Calculated properties

[PBE] Ba2CaWS6 [I4/m], -2% biaxial strain in the (001) plane: calculated smallest valence-to-conduction band gap at the same k-point = 0.555 eV
[SCAN] BaSrMn2O6 [#187], antiferromagnetic order between adjacent (0001) planes: calculated smallest valence-to-conduction band gap at the same k-point = 2.746 eV